DFT results

formula & space group & theory & density of states at the Fermi level with spin-orbit coupling [per eV per atom] & SOC-corrected cohesive energy [eV atom⁻¹] \\
\hline
HfV$_4$B$_2$ & Cmmm, #65 & r2SCAN & 0.50 & 5.76 \\